## ZrPtSi2 [Pmn21], -3% biaxial strain parallel to (001)
DFT (LDA) results
volume: 14.8 Å³/atom

## Ga2AlP3 [P3m1]
PET-MAD-S 1.6 (machine-learned potential) results
volume: 20.4 Å³/atom